First-principles data

crystal, method, energy relative to the Pca21 structure [meV/atom]
tetragonal ZrO2, SevenNet-0 (machine-learned potential), 18.33